First-principles data

* amorphous HfO2 with 6.7 F atoms/nm², F atom (bonded to Hf of the surface) of reacted F2 (split into 2 × F (on Hf)), at a coverage of 0.84/nm²: HSE06 ΔSCF on r2SCAN+rVV10 geometries (remark: not checked against measurements; one small patch, and a learned potential made the glass; the surface is metastable, as it has a lower form; other products may be lower) core-level F 1s binding-energy shift (relative to F bonded to F in gaseous F2) -7.67 eV